Computed values

1L-NbOCl2 in the NbOI2-type phase, at -2% strain along the halogen-bridged axis with the other axis held, uniform polarization reversal at fixed lattice; r2SCAN+rVV10 (remark: not checked against measurements); switching barrier: 22.36 meV per 8-atom cell
1L-NbOBr2 in the NbOI2-type phase, at +4% strain along the metal-oxygen chain axis with the other axis held, uniform polarization reversal at fixed lattice; PBEsol (remark: not checked against measurements); switching barrier: 158.22 meV per 8-atom cell
an NbOI2-type monolayer of NbOI2, at +2% strain along the metal-oxygen chain axis with the other axis held, uniform polarization reversal at fixed lattice; HSE06 on r2SCAN+rVV10 geometries (remark: not checked against measurements; not at this method's own saddle); switching barrier: 115.96 meV per 8-atom cell